First-principles data

| compound | system | method | remark | result |
|---|---|---|---|---|
| adsorbed HF on Si(111):F with every surface Si site bearing one F | coverage 0.87 per nm², intact | RPA+rSE@PBEsol//r2SCAN+rVV10 | not checked against measurements; an idealized termination | adsorption energy (negative if bound) -0.14 eV |
| AlH2(acac)(ads) on Rh(111) | acac: acetylacetonate | RPBE//rev-vdW-DF2 | the same calculation in rev-vdW-DF2 missed its lab check; some starts fell apart, so it may be short-lived | adsorption energy E_ads (negative = bound) -0.43 eV; E_f (vs. Al(s), CH4(g), H2O(g), H2(g)) 4.76 eV |